Relaxed structures from a DFT study of CHOH adsorbed on Rh(111) precovered with 1.9 (Cp) per nm²

They can include metastable forms and reference structures, such as a clean host or a free molecule. Learned potentials proposed many of the starting structures, and made any amorphous part.

A slab (C16H17ORh100), relaxed in rev-vdW-DF2 with the first 50 atoms held:
134
Lattice="13.4753 0 0 -6.7377 11.67 0 0 0 22.5" pbc="T T F"
Rh 0 1.556 6
Rh 2.695 1.556 6
Rh 5.39 1.556 6
Rh 8.085 1.556 6
Rh 10.78 1.556 6
Rh -1.347 3.89 6
Rh 1.348 3.89 6
Rh 4.043 3.89 6
Rh 6.738 3.89 6
Rh 9.433 3.89 6
Rh -2.695 6.224 6
Rh 0 6.224 6
Rh 2.695 6.224 6
Rh 5.39 6.224 6
Rh 8.085 6.224 6
Rh -4.043 8.558 6
Rh -1.347 8.558 6
Rh 1.348 8.558 6
Rh 4.043 8.558 6
Rh 6.738 8.558 6
Rh -5.39 10.892 6
Rh -2.695 10.892 6
Rh 0 10.892 6
Rh 2.695 10.892 6
Rh 5.39 10.892 6
Rh 1.348 0.778 8.2
Rh 4.043 0.778 8.2
Rh 6.738 0.778 8.2
Rh 9.433 0.778 8.2
Rh 12.128 0.778 8.2
Rh 0 3.112 8.2
Rh 2.695 3.112 8.2
Rh 5.39 3.112 8.2
Rh 8.085 3.112 8.2
Rh 10.78 3.112 8.2
Rh -1.347 5.446 8.2
Rh 1.348 5.446 8.2
Rh 4.043 5.446 8.2
Rh 6.738 5.446 8.2
Rh 9.433 5.446 8.2
Rh -2.695 7.78 8.2
Rh 0 7.78 8.2
Rh 2.695 7.78 8.2
Rh 5.39 7.78 8.2
Rh 8.085 7.78 8.2
Rh -4.043 10.114 8.2
Rh -1.347 10.114 8.2
Rh 1.348 10.114 8.2
Rh 4.043 10.114 8.2
Rh 6.738 10.114 8.2
Rh -0.009 4.668 10.349
Rh 8.083 0.003 10.367
Rh 10.781 0.011 10.369
Rh 1.358 2.332 10.36
Rh 4.039 2.343 10.37
Rh 6.744 2.333 10.362
Rh 9.435 2.335 10.371
Rh 12.116 2.329 10.373
Rh 2.711 4.672 10.373
Rh 5.395 4.674 10.392
Rh 8.093 4.667 10.372
Rh 10.763 4.671 10.378
Rh -4.048 7.015 10.372
Rh -1.349 7.016 10.377
Rh 1.359 6.998 10.362
Rh 4.046 6.995 10.375
Rh 6.723 6.992 10.377
Rh -5.384 9.324 10.383
Rh -2.695 9.336 10.37
Rh -0.002 9.324 10.38
Rh 2.708 9.336 10.374
Rh 5.379 9.329 10.375
Rh -6.73 11.665 10.358
Rh -4.031 11.666 10.37
Rh -1.354 11.664 10.359
Rh 0.01 1.549 12.523
Rh 5.426 1.53 12.502
Rh -1.328 3.911 12.505
Rh 1.302 3.907 12.495
Rh 6.726 3.892 12.507
Rh -2.699 6.215 12.506
Rh 0.006 6.218 12.515
Rh 8.081 6.223 12.513
Rh 1.336 8.56 12.507
Rh 6.748 8.569 12.507
Rh -5.41 10.923 12.516
Rh 0.023 10.899 12.509
Rh 2.704 10.88 12.506
Rh 5.401 10.907 12.516
Rh 8.076 1.546 12.61
Rh 4.022 3.834 12.647
Rh 2.68 6.215 12.61
Rh -2.692 10.903 12.588
Rh 10.799 1.549 12.697
Rh 2.691 1.564 12.655
Rh 9.427 3.905 12.704
Rh 5.389 6.203 12.705
Rh -4.061 8.559 12.701
Rh -1.333 8.557 12.7
Rh 4.04 8.574 12.697
C 3.441 2.622 14.22
C 8.575 1.831 14.644
C -2.703 10.356 14.635
C 9.936 1.255 14.702
H 4.311 2.174 14.745
C 10.899 2.32 14.732
C 8.755 3.298 14.704
C 10.16 3.6 14.732
C 4.545 5.945 14.725
C 3.182 6.513 14.651
C 5.5 7.018 14.738
C 3.351 7.98 14.697
C -3.437 8.099 14.734
C -1.958 8.102 14.735
C 4.755 8.293 14.727
C -3.881 9.466 14.697
C -1.521 9.471 14.699
H 1.791 3.437 14.775
H 10.126 0.246 15.073
H 11.911 2.229 15.131
H 7.976 3.964 15.082
H 10.591 4.516 15.138
H 4.734 4.951 15.127
H 6.512 6.939 15.138
H -4.017 7.271 15.145
H -1.372 7.276 15.141
H 2.567 8.646 15.062
H 5.177 9.218 15.124
H -4.848 9.81 15.069
H -0.554 9.815 15.068
H 7.756 1.358 15.198
O 2.616 3.096 15.211
H 2.365 6.039 15.206
H -2.71 11.306 15.181

A slab (C16H17ORh100), relaxed in rev-vdW-DF2 with the first 50 atoms held:
134
Lattice="13.4753 0 0 -6.7377 11.67 0 0 0 22.5" pbc="T T F"
Rh 0 1.556 6
Rh 2.695 1.556 6
Rh 5.39 1.556 6
Rh 8.085 1.556 6
Rh 10.78 1.556 6
Rh -1.347 3.89 6
Rh 1.348 3.89 6
Rh 4.043 3.89 6
Rh 6.738 3.89 6
Rh 9.433 3.89 6
Rh -2.695 6.224 6
Rh 0 6.224 6
Rh 2.695 6.224 6
Rh 5.39 6.224 6
Rh 8.085 6.224 6
Rh -4.043 8.558 6
Rh -1.347 8.558 6
Rh 1.348 8.558 6
Rh 4.043 8.558 6
Rh 6.738 8.558 6
Rh -5.39 10.892 6
Rh -2.695 10.892 6
Rh 0 10.892 6
Rh 2.695 10.892 6
Rh 5.39 10.892 6
Rh 1.348 0.778 8.2
Rh 4.043 0.778 8.2
Rh 6.738 0.778 8.2
Rh 9.433 0.778 8.2
Rh 12.128 0.778 8.2
Rh 0 3.112 8.2
Rh 2.695 3.112 8.2
Rh 5.39 3.112 8.2
Rh 8.085 3.112 8.2
Rh 10.78 3.112 8.2
Rh -1.347 5.446 8.2
Rh 1.348 5.446 8.2
Rh 4.043 5.446 8.2
Rh 6.738 5.446 8.2
Rh 9.433 5.446 8.2
Rh -2.695 7.78 8.2
Rh 0 7.78 8.2
Rh 2.695 7.78 8.2
Rh 5.39 7.78 8.2
Rh 8.085 7.78 8.2
Rh -4.043 10.114 8.2
Rh -1.347 10.114 8.2
Rh 1.348 10.114 8.2
Rh 4.043 10.114 8.2
Rh 6.738 10.114 8.2
Rh 8.09 0.014 10.367
Rh 10.789 0.008 10.379
Rh 1.355 2.337 10.357
Rh 4.037 2.341 10.367
Rh 6.75 2.329 10.371
Rh 9.437 2.332 10.371
Rh 12.123 2.326 10.382
Rh -0.01 4.681 10.376
Rh 2.701 4.671 10.373
Rh 5.393 4.663 10.363
Rh 8.09 4.672 10.364
Rh 10.772 4.665 10.365
Rh -4.045 7.009 10.365
Rh -1.338 6.994 10.372
Rh 1.345 7 10.375
Rh 4.033 6.996 10.363
Rh 6.728 7.011 10.386
Rh -5.393 9.338 10.376
Rh -2.701 9.329 10.37
Rh 0.015 9.328 10.371
Rh 2.688 9.339 10.379
Rh 5.397 9.326 10.375
Rh -6.723 11.666 10.368
Rh -4.053 11.665 10.38
Rh -1.352 11.664 10.351
Rh 5.416 1.528 12.5
Rh 0.012 1.561 12.522
Rh -1.345 3.901 12.512
Rh 1.312 3.883 12.486
Rh 6.708 3.898 12.506
Rh -2.713 6.221 12.515
Rh 5.36 6.195 12.531
Rh 8.074 6.2 12.512
Rh -1.37 8.572 12.506
Rh 4.054 8.561 12.507
Rh -2.67 10.905 12.507
Rh -0.009 10.897 12.51
Rh 2.696 10.88 12.504
Rh 5.385 10.902 12.502
Rh 2.714 1.578 12.65
Rh 9.424 3.91 12.608
Rh 2.693 6.217 12.607
Rh -4.033 8.549 12.598
Rh 8.073 1.554 12.7
Rh 10.799 1.56 12.704
Rh 4.029 3.879 12.677
Rh -0.026 6.222 12.71
Rh 6.722 8.539 12.705
Rh 1.356 8.578 12.692
Rh -5.376 10.915 12.694
C 3.485 2.626 14.221
C 9.428 3.336 14.643
C 2.167 6.488 14.649
C -4.524 8.84 14.636
C 8.69 1.08 14.733
C 10.168 1.08 14.734
H 4.378 2.219 14.739
C 8.248 2.447 14.702
C 10.609 2.448 14.703
C 0.779 5.976 14.716
C -0.135 7.085 14.727
C 2.05 7.961 14.695
C 0.66 8.329 14.723
C 7.59 8.264 14.7
C 6.63 9.334 14.735
C -4.701 10.307 14.697
C -6.104 10.611 14.735
H 1.762 3.24 14.77
H 8.107 0.251 15.137
H 10.749 0.251 15.142
H 7.28 2.789 15.074
H 11.575 2.789 15.079
H 0.533 5 15.134
H -1.15 7.041 15.124
H 7.398 7.258 15.077
H 2.859 8.598 15.056
H 5.622 9.245 15.143
H 0.271 9.267 15.125
H -3.922 10.977 15.066
H -6.522 11.535 15.138
O 2.613 3.003 15.218
H 9.427 4.283 15.194
H 2.964 5.978 15.201
H -3.707 8.367 15.191

A slab (C16H17ORh100), relaxed in rev-vdW-DF2 with the first 50 atoms held:
134
Lattice="13.4753 0 0 -6.7377 11.67 0 0 0 22.5" pbc="T T F"
Rh 0 1.556 6
Rh 2.695 1.556 6
Rh 5.39 1.556 6
Rh 8.085 1.556 6
Rh 10.78 1.556 6
Rh -1.347 3.89 6
Rh 1.348 3.89 6
Rh 4.043 3.89 6
Rh 6.738 3.89 6
Rh 9.433 3.89 6
Rh -2.695 6.224 6
Rh 0 6.224 6
Rh 2.695 6.224 6
Rh 5.39 6.224 6
Rh 8.085 6.224 6
Rh -4.043 8.558 6
Rh -1.347 8.558 6
Rh 1.348 8.558 6
Rh 4.043 8.558 6
Rh 6.738 8.558 6
Rh -5.39 10.892 6
Rh -2.695 10.892 6
Rh 0 10.892 6
Rh 2.695 10.892 6
Rh 5.39 10.892 6
Rh 1.348 0.778 8.2
Rh 4.043 0.778 8.2
Rh 6.738 0.778 8.2
Rh 9.433 0.778 8.2
Rh 12.128 0.778 8.2
Rh 0 3.112 8.2
Rh 2.695 3.112 8.2
Rh 5.39 3.112 8.2
Rh 8.085 3.112 8.2
Rh 10.78 3.112 8.2
Rh -1.347 5.446 8.2
Rh 1.348 5.446 8.2
Rh 4.043 5.446 8.2
Rh 6.738 5.446 8.2
Rh 9.433 5.446 8.2
Rh -2.695 7.78 8.2
Rh 0 7.78 8.2
Rh 2.695 7.78 8.2
Rh 5.39 7.78 8.2
Rh 8.085 7.78 8.2
Rh -4.043 10.114 8.2
Rh -1.347 10.114 8.2
Rh 1.348 10.114 8.2
Rh 4.043 10.114 8.2
Rh 6.738 10.114 8.2
Rh 6.74 2.33 10.348
Rh 10.785 0.015 10.378
Rh 1.355 2.329 10.355
Rh 4.031 2.335 10.367
Rh 9.446 2.336 10.372
Rh 12.123 2.336 10.381
Rh -0.013 4.659 10.373
Rh 2.696 4.679 10.382
Rh 5.389 4.67 10.355
Rh 8.09 4.668 10.363
Rh 10.779 4.66 10.374
Rh -4.042 7.016 10.377
Rh -1.348 7 10.35
Rh 1.355 6.999 10.376
Rh 4.03 7.004 10.379
Rh 6.732 7 10.357
Rh -5.386 9.343 10.377
Rh -2.705 9.344 10.378
Rh 0.002 9.329 10.361
Rh 2.7 9.328 10.37
Rh 5.377 9.332 10.377
Rh -6.72 11.665 10.378
Rh -4.042 11.66 10.387
Rh -1.359 11.657 10.359
Rh 1.352 11.665 10.351
Rh 0.014 1.548 12.512
Rh 5.434 1.534 12.496
Rh 8.059 1.538 12.515
Rh 1.313 3.907 12.488
Rh 6.733 3.877 12.516
Rh -2.698 6.242 12.511
Rh -0.029 6.224 12.512
Rh 5.406 6.185 12.512
Rh 8.077 6.203 12.511
Rh -1.323 8.549 12.509
Rh 6.722 8.535 12.506
Rh 0 10.885 12.513
Rh 2.684 10.91 12.513
Rh 5.387 10.891 12.502
Rh 4.039 3.864 12.638
Rh 9.411 3.888 12.59
Rh 1.335 8.565 12.592
Rh -2.684 10.903 12.598
Rh 10.775 1.532 12.707
Rh 2.707 1.615 12.656
Rh -1.341 3.904 12.711
Rh 2.696 6.213 12.701
Rh -4.042 8.529 12.692
Rh 4.062 8.567 12.701
Rh -5.403 10.912 12.702
C 3.275 2.838 14.219
C 9.896 3.61 14.637
C 1.823 8.284 14.636
C -3.199 10.601 14.644
C 11.479 1.844 14.737
C 10.075 2.146 14.702
C -1.257 3.125 14.738
H 2.414 3.308 14.744
C -2.223 4.189 14.704
C 3.415 6.524 14.738
C 2.011 6.82 14.703
C 4.148 7.808 14.734
C -4.765 8.817 14.719
C 3.179 8.868 14.698
C -3.364 9.134 14.692
C -5.513 10.091 14.729
C -4.562 11.165 14.723
H 4.924 2.029 14.783
H 1.984 0.49 15.123
H 9.292 1.478 15.067
H -2.037 5.199 15.074
H 3.848 5.609 15.144
H 1.233 6.149 15.071
H 5.153 7.901 15.147
H 8.295 7.892 15.122
H -2.576 8.47 15.053
H 3.36 9.881 15.062
H 6.951 10.17 15.132
H 11.905 0.928 15.15
O 4.103 2.377 15.217
H -0.253 3.216 15.157
H 9.065 4.086 15.169
H 0.995 8.759 15.174
H -2.376 11.078 15.186

A slab (C16H17ORh100), relaxed in rev-vdW-DF2 with the first 50 atoms held:
134
Lattice="13.4753 0 0 -6.7377 11.67 0 0 0 22.5" pbc="T T F"
Rh 0 1.556 6
Rh 2.695 1.556 6
Rh 5.39 1.556 6
Rh 8.085 1.556 6
Rh 10.78 1.556 6
Rh -1.347 3.89 6
Rh 1.348 3.89 6
Rh 4.043 3.89 6
Rh 6.738 3.89 6
Rh 9.433 3.89 6
Rh -2.695 6.224 6
Rh 0 6.224 6
Rh 2.695 6.224 6
Rh 5.39 6.224 6
Rh 8.085 6.224 6
Rh -4.043 8.558 6
Rh -1.347 8.558 6
Rh 1.348 8.558 6
Rh 4.043 8.558 6
Rh 6.738 8.558 6
Rh -5.39 10.892 6
Rh -2.695 10.892 6
Rh 0 10.892 6
Rh 2.695 10.892 6
Rh 5.39 10.892 6
Rh 1.348 0.778 8.2
Rh 4.043 0.778 8.2
Rh 6.738 0.778 8.2
Rh 9.433 0.778 8.2
Rh 12.128 0.778 8.2
Rh 0 3.112 8.2
Rh 2.695 3.112 8.2
Rh 5.39 3.112 8.2
Rh 8.085 3.112 8.2
Rh 10.78 3.112 8.2
Rh -1.347 5.446 8.2
Rh 1.348 5.446 8.2
Rh 4.043 5.446 8.2
Rh 6.738 5.446 8.2
Rh 9.433 5.446 8.2
Rh -2.695 7.78 8.2
Rh 0 7.78 8.2
Rh 2.695 7.78 8.2
Rh 5.39 7.78 8.2
Rh 8.085 7.78 8.2
Rh -4.043 10.114 8.2
Rh -1.347 10.114 8.2
Rh 1.348 10.114 8.2
Rh 4.043 10.114 8.2
Rh 6.738 10.114 8.2
Rh 8.092 0.007 10.357
Rh 10.789 0.008 10.38
Rh 1.354 2.336 10.359
Rh 4.038 2.342 10.366
Rh 6.748 2.334 10.36
Rh 9.438 2.335 10.37
Rh 12.121 2.328 10.38
Rh -0.006 4.673 10.367
Rh 2.704 4.679 10.388
Rh 5.39 4.663 10.365
Rh 8.097 4.673 10.378
Rh 10.767 4.665 10.374
Rh -4.046 7.015 10.375
Rh -1.342 6.996 10.364
Rh 1.349 7.001 10.376
Rh 4.032 6.996 10.369
Rh 6.73 7.01 10.385
Rh -5.389 9.336 10.373
Rh -2.704 9.324 10.379
Rh 0.014 9.329 10.368
Rh 2.687 9.336 10.376
Rh 5.394 9.323 10.379
Rh -6.727 11.666 10.36
Rh -4.045 11.662 10.367
Rh -1.353 11.665 10.351
Rh 5.425 1.532 12.503
Rh 0.012 1.551 12.523
Rh -1.336 3.909 12.51
Rh 1.313 3.882 12.49
Rh 6.707 3.898 12.508
Rh -2.691 6.233 12.514
Rh 5.368 6.189 12.525
Rh 8.076 6.209 12.509
Rh -1.36 8.57 12.507
Rh 4.057 8.561 12.506
Rh -2.664 10.904 12.506
Rh 0.002 10.903 12.513
Rh 2.694 10.886 12.505
Rh 5.381 10.902 12.508
Rh 8.075 1.549 12.6
Rh 2.721 1.556 12.632
Rh -0.015 6.217 12.62
Rh -5.384 10.921 12.592
Rh 10.797 1.549 12.704
Rh 4.023 3.869 12.688
Rh 9.419 3.907 12.702
Rh 2.698 6.225 12.711
Rh -4.029 8.56 12.7
Rh 1.333 8.589 12.688
Rh 6.721 8.554 12.703
C 3.445 2.587 14.219
C 8.561 1.829 14.639
C 0.509 6.545 14.65
C -5.363 10.371 14.638
C 9.923 1.257 14.702
C 10.883 2.325 14.735
H 1.641 2.96 14.746
C 8.735 3.296 14.7
C 10.139 3.603 14.733
C 1.892 6.023 14.724
C 2.809 7.127 14.734
C 0.631 8.017 14.691
C -4.657 8.105 14.736
C 7.34 8.125 14.736
C 2.023 8.376 14.723
C -4.196 9.466 14.698
C 6.92 9.5 14.697
H 4.361 2.261 14.751
H -0.175 8.664 15.045
H 10.117 0.25 15.078
H 11.892 2.238 15.142
H 7.951 3.96 15.07
H 10.564 4.522 15.14
H 2.135 5.046 15.139
H 3.824 7.075 15.131
H -4.086 7.27 15.144
H 2.412 9.316 15.118
H -3.224 9.796 15.068
H 5.956 9.858 15.063
H 7.74 1.351 15.185
O 2.515 2.856 15.204
H -0.29 6.05 15.214
H 6.749 7.308 15.153
H -5.346 11.323 15.179
